Calculated properties

NH4InI3 (space group Pmm2) by r²SCAN+rVV10 -> resistivity times mean free path along worst axis 75.1 ×10⁻¹⁶ Ω m²